r²SCAN with semicore states run on amorphous InGaZnO4, O atom (bonded to 2 In and 1 Ga at 1.86 to 2.20 Å), defect-free, quenched sample 8 (remark: such values missed their lab check; a learned potential made the glass) finished: ¹⁷O quadrupole coupling constant (C_Q) = 4.78 MHz